First-principles data

DFT (PBEsol) gives tetragonal AgCuMgSiSe4 [I-4] a lowest optical phonon at the zone centre (negative if imaginary) of 40.75 cm⁻¹.

DFT (r2SCAN) predicts that orthorhombic RbKPdBr4 [Pmmm] (+3.38% shear strain between [001] and [100]) has a lowest optical phonon at the zone centre (negative if imaginary) of 47.58 cm⁻¹, a mean electronic relative permittivity of 2.895 and a long-wavelength refractive index (mean over directions) of 1.702.

DFT (r2SCAN) gives orthorhombic WTaC2 [Pmm2] a density of 14.77 g/cm³, a mean distance to the nearest neighbour of 2.213 Å, a lattice constant a of 2.852 Å, a lattice constant b of 2.975 Å, a lattice constant c of 5.152 Å and a mean distance from the Ta site to its 6 nearest neighbours of 2.254 Å.

hybrid DFT (HSE06) gives Cs2SrCaCl6 [Fm-3m] a calculated band gap of 6.49 eV.

hybrid DFT (HSE06) predicts that orthorhombic HfZr2Co3Zn3In3 [Imm2] (+0.5% biaxial strain in the (001) plane) (remark: doubtful: the gap is so narrow that the bands may be crossed or inverted) has a calculated band gap of 0.13 eV.

hybrid DFT (HSE06) predicts that rhombohedral PtCu3 [R-3m] has a density of states within about 0.2 eV of the Fermi level of 0.248 states/eV per atom and a mean Fermi velocity of 11.49 10⁵ m/s.

hybrid DFT (HSE06) predicts that cubic VPd2Al [Fm-3m] (remark: not the ground state; without LO-TO splitting) has a highest zone-center phonon of 253 cm-1.

DFT (r2SCAN) gives rhombohedral CaScSe2 [R-3m] a resistivity at 300 K of 31.3 μΩ cm.